First-principles data

At the PBEsol level, Pt2Mo-type Ni2V (+3.6% biaxial strain in the (001) plane, other dimensions held) shows a density of states within about 0.2 eV of the Fermi level of 0.967 states/eV per atom, a mean Fermi velocity of 3.180 10⁵ m/s, an energy relative to the unstrained cell of 45.11 meV/atom and a mean in-plane stress, positive in tension of 16.56 GPa.

According to HISS, Ti2CoPd2Si4 (space group P-3m1) (+1.6% uniaxial strain along [11-20], other dimensions held) has a density of states within about 0.2 eV of the Fermi level of 0.418 states/eV per atom, an energy relative to the unstrained cell of 2.995 meV/atom and a uniaxial stress, positive in tension of 3.890 GPa.

At the LDA level, tetragonal lanthanum copper nickel germanide (LaCuNiGe2) (space group I-4m2, No. 119) shows a density of states within about 0.2 eV of the Fermi level of 0.452 states/eV per atom.

According to PBEsol, orthorhombic intermetallic PtNi7 (space group Cmmm, No. 65) has a density of states within about 0.2 eV of the Fermi level of 1.604 states/eV per atom, a spin polarisation near the Fermi level of -76.41 % and a largest spin moment on one atom of 0.658 μB.

At the PBEsol level, tetragonal tungsten mononitride (space group I41md, No. 109) shows a density of states within about 0.2 eV of the Fermi level of 0.373 states/eV per atom and a mean Fermi velocity of 5.937 10⁵ m/s.

According to r²SCAN+rVV10, monoclinic intermetallic Ni2Cu3Ag3Al2 (space group Pm, No. 6) has a density of states within about 0.2 eV of the Fermi level of 0.485 states/eV per atom, a spin polarisation near the Fermi level of -28.65 % and a largest spin moment on one atom of 0.537 μB.

At the LDA level, orthorhombic intermetallic ZrRh6Au2 (space group Immm, No. 71) shows a density of states within about 0.2 eV of the Fermi level of 1.296 states/eV per atom.

According to r2SCAN, orthorhombic gold tantalum sulfide (AuTaS3) (space group Cmcm, No. 63) has a density of states within about 0.2 eV of the Fermi level of 0.025 states/eV per atom.

At the rMS-RPBEl level, HfZr4Zn (space group P4/mmm) shows a density of states within about 0.2 eV of the Fermi level of 1.286 states/eV per atom.

According to HSE06, La2Au4Zn2AlGa (space group C222) (remark: doubtful: the k-mesh, or the interpolation on it, may be too coarse) has a density of states within about 0.2 eV of the Fermi level of 0.538 states/eV per atom.

At the PBEsol level, orthorhombic intermetallic HfTi2Ga4 (space group Immm, No. 71) (at 8 GPa) shows a density of states within about 0.2 eV of the Fermi level of 0.423 states/eV per atom.

At the PBEsol level, monoclinic palladium copper fluoride (PdCu2F5) (space group C2/m, No. 12) (remark: doubtful: the average over energy may be far from the value at the Fermi level itself, and can even change the other way) shows a density of states within about 0.2 eV of the Fermi level of 0.445 states/eV per atom.

At the rev-vdW-DF2 level, 1T-hafnium(IV) telluride (space group P-3m1, No. 164) (+1.5% shear strain between [1-100] and [11-20]) shows a density of states within about 0.2 eV of the Fermi level of 0.291 states/eV per atom, a mean Fermi velocity of 4.601 10⁵ m/s, an energy relative to the unstrained cell of 0.610 meV/atom and a shear stress of 0.456 GPa.

According to PBEsol, tetragonal intermetallic Hf2VW3 (space group P4/mmm, No. 123) (on the lattice of Ta2VW3) has a density of states within about 0.2 eV of the Fermi level of 1.251 states/eV per atom.

According to rev-vdW-DF2, tetragonal intermetallic MgLa2Zn3 (space group P4/mmm, No. 123) (+3% shear strain between [110] and [001]) has a density of states within about 0.2 eV of the Fermi level of 0.785 states/eV per atom.

According to rev-vdW-DF2, trigonal intermetallic RhCu5 (space group P-3m1, No. 164) has a density of states within about 0.2 eV of the Fermi level of 0.551 states/eV per atom.

At the MS1 level, tetragonal iron nickel silicide (Fe2NiSi) (space group P4/mmm, No. 123) shows a density of states within about 0.2 eV of the Fermi level of 0.478 states/eV per atom, a mean Fermi velocity of 2.999 10⁵ m/s, a spin polarisation near the Fermi level of -2.14 % and a largest spin moment on one atom of 2.204 μB.

At the optB88-vdW level, PtPdNi2SiGe3 (space group Pm) (-1.6% uniaxial strain along [001]) shows a density of states within about 0.2 eV of the Fermi level of 0.338 states/eV per atom, an energy relative to the unstrained cell of 1.246 meV/atom and a uniaxial stress, positive in tension of -1.799 GPa.

At the rVV10 level, monoclinic InSbSe4 (space group C2/m, No. 12) (on the lattice of RhSbSe4) shows a density of states within about 0.2 eV of the Fermi level of 0.631 states/eV per atom.

At the HSE06 level, tetragonal calcium osmium cobalt carbide (CaOsCoC2) (space group I-4m2, No. 119) shows a density of states within about 0.2 eV of the Fermi level of 0.243 states/eV per atom, a shear modulus (Hill average) of 47.87 GPa, a Young's modulus (Hill average) of 128.7 GPa, an elastic constant C11 of 342.6 GPa, an elastic constant C12 of 162.5 GPa and an elastic constant C13 of 39.68 GPa.

According to PBEsol, Ta2Ir (space group I4/mmm) has a density of states within about 0.2 eV of the Fermi level of 0.931 states/eV per atom and a mean Fermi velocity of 3.819 10⁵ m/s.

According to TM, tetragonal intermetallic ScV2In4 (space group I4/mmm, No. 139) (at 8 GPa) has a density of states within about 0.2 eV of the Fermi level of 0.562 states/eV per atom.

According to HSE06, cubic intermetallic W3Pt (space group Pm-3n, No. 223) (+2% biaxial strain in the (001) plane) has a density of states within about 0.2 eV of the Fermi level of 0.691 states/eV per atom.

At the M06-SX level, BaPbAu2As2 (space group P-3m1) shows a density of states within about 0.2 eV of the Fermi level of 0.089 states/eV per atom.